Calculated properties

AsGa₃NP (#44), constrained to the Al₃NPAs lattice
functional: r2SCAN
average distance from each atom to its closest neighbor: 2.189 Å
d_avg (Ga site to first-shell neighbours): 2.194 Å